Computed values

DFT-PBEsol predicts that hexagonal IrRu₂ (space group P6̄m2, No. 187) has a volume per atom of 13.6 Å³ per atom.
HISS predicts that rhombohedral Hg₂Mg₃SSe₄ (space group R3m, No. 160) has a volume per atom of 26.5 Å³ per atom.
SCAN+rVV10 predicts that trigonal NiRuBaO₆ (space group P312, No. 149) has a volume per atom of 13.7 Å³ per atom.
DFT-r2SCAN gives Cd2Zn3S2Se3 (space group Imm2) (-2.25% uniaxial strain along [010]) a volume per atom of 23.4 Å³ per atom.